According to r²SCAN+U+rVV10, monoclinic CoSnF4 (space group P21/c, monoclinic) has a ρ of 5.17 g/cm^3.
At the r2SCAN level, rhombohedral ZnBeWMoN4 (space group R3m, rhombohedral) shows a ρ of 9.08 g/cm^3, an energy relative to competing phases of 67 meV/atom and a cohesive energy (E_coh) of 5.38 eV per atom.
At the r2SCAN level, orthorhombic Ni3Ga2As (space group Pmn21, orthorhombic) shows a ρ of 8.14 g/cm^3, an energy relative to competing phases of 47 meV/atom, a cohesive energy (E_coh) of 4.08 eV per atom and a density of states at the Fermi energy of 0.29 per eV per atom.
At the r2SCAN level, tetragonal LiSiBO4 (space group I-4, tetragonal) shows a ρ of 2.77 g/cm^3 and a cohesive energy (E_coh) of 6.17 eV per atom.
At the r2SCAN level, orthorhombic Ru3O4 (space group Pmn21, orthorhombic) shows a ρ of 7.94 g/cm^3, an energy relative to competing phases of 99 meV/atom, a cohesive energy (E_coh) of 5.25 eV per atom and a density of states at the Fermi energy of 0.51 per eV per atom.
Experiment gives CoS (P63/mmc) a density of 5.45 g/cm³ (sulfur-rich CoS1+x, x = 0.04-0.13) and a cohesive energy of 805 kJ/mol (heats of formation). According to r2SCAN, hexagonal CoS (space group P63mc, hexagonal) has a ρ of 4.22 g/cm^3, an energy relative to competing phases of 23 meV/atom and a cohesive energy (E_coh) of 4.33 eV per atom.
According to r²SCAN+rVV10, hexagonal NbVSe2 (space group P63/mmc, hexagonal) has a ρ of 7.14 g/cm^3, an energy relative to competing phases of 188 meV/atom, a cohesive energy (E_coh) of 5.08 eV per atom and a density of states at the Fermi energy of 0.53 per eV per atom.
At the r2SCAN level, trigonal Mg3TaO5 (space group P3, trigonal) shows a ρ of 5.97 g/cm^3, an energy relative to competing phases of 60 meV/atom and a cohesive energy (E_coh) of 5.96 eV per atom.
At the r²SCAN+rVV10 level, monoclinic BiAuTeSe (space group Cm, monoclinic) shows a ρ of 9.66 g/cm^3, a cohesive energy (E_coh) of 3.00 eV per atom and a density of states at the Fermi energy of 0.241 per eV per atom.
At the r²SCAN+rVV10 level, monoclinic MgZr2SnO6 (space group P21/c, monoclinic) shows a ρ of 5.35 g/cm^3, an energy relative to competing phases of 70 meV/atom and a cohesive energy (E_coh) of 6.54 eV per atom.
According to r2SCAN, tetragonal LaMn3AlN4 (space group P-4, tetragonal) has a ρ of 5.92 g/cm^3, an energy relative to competing phases of 68 meV/atom and a cohesive energy (E_coh) of 5.01 eV per atom.
At the r²SCAN+rVV10 level, monoclinic SbSe3 (space group P21/m, monoclinic) shows a ρ of 5.41 g/cm^3, an energy relative to competing phases of 108 meV/atom and a cohesive energy (E_coh) of 2.80 eV per atom.
At the r2SCAN level, tetragonal SrLa4Ni2N5 (space group I4/mmm, tetragonal) shows a ρ of 6.56 g/cm^3, an energy relative to competing phases of 36 meV/atom, a cohesive energy (E_coh) of 5.39 eV per atom and a density of states at the Fermi energy of 0.35 per eV per atom.
According to r²SCAN+rVV10, TiRu2P3 (space group C2/m) has a ρ of 6.54 g/cm^3, an energy relative to competing phases of 190 meV/atom, a cohesive energy (E_coh) of 5.55 eV per atom and a density of states at the Fermi energy of 0.47 per eV per atom.
At the r2SCAN level, hexagonal ZrNb2O5 (space group P63mc, hexagonal) shows a ρ of 6.89 g/cm^3, an energy relative to competing phases of 259 meV/atom and a cohesive energy (E_coh) of 6.86 eV per atom.
At the r2SCAN level, orthorhombic YSi2N3 (space group Pba2, orthorhombic) shows a ρ of 4.04 g/cm^3, an energy relative to competing phases of 175 meV/atom and a cohesive energy (E_coh) of 5.92 eV per atom.
According to r²SCAN+rVV10, YBi2SbTe6 (space group Pm) has a ρ of 6.72 g/cm^3 and a cohesive energy (E_coh) of 3.30 eV per atom.
According to r2SCAN, BaY2WTe6 (space group P-1) has a ρ of 5.70 g/cm^3, an energy relative to competing phases of 77 meV/atom, a cohesive energy (E_coh) of 4.44 eV per atom and a density of states at the Fermi energy of 0.06 per eV per atom.
At the r2SCAN level, monoclinic Sr5CoP4 (space group C2/m, monoclinic) shows a ρ of 3.50 g/cm^3, an energy relative to competing phases of 74 meV/atom and a cohesive energy (E_coh) of 3.81 eV per atom.
According to r2SCAN, YVCo3 (space group P4/nmm) has a ρ of 6.81 g/cm^3, an energy relative to competing phases of 93 meV/atom, a cohesive energy (E_coh) of 4.65 eV per atom and a density of states at the Fermi energy of 0.91 per eV per atom.
At the r2SCAN level, triclinic ZrNbMoN5 (space group P-1, triclinic) shows a ρ of 5.45 g/cm^3, an energy relative to competing phases of 134 meV/atom and a cohesive energy (E_coh) of 6.13 eV per atom.
At the r²SCAN+U level, orthorhombic CuMnSiO4 (space group F222, orthorhombic) shows a ρ of 4.61 g/cm^3 and an energy relative to competing phases of 100 meV/atom.
At the r²SCAN+rVV10 level, rhombohedral W3RhP2 (space group R-3m, rhombohedral) shows a ρ of 13.23 g/cm^3, an energy relative to competing phases of 348 meV/atom, a cohesive energy (E_coh) of 6.43 eV per atom and a density of states at the Fermi energy of 0.47 per eV per atom.
According to r2SCAN, Lu2MoO5 (space group C2/m) has a ρ of 8.70 g/cm^3, an energy relative to competing phases of 50 meV/atom, a cohesive energy (E_coh) of 6.74 eV per atom and a density of states at the Fermi energy of 0.19 per eV per atom.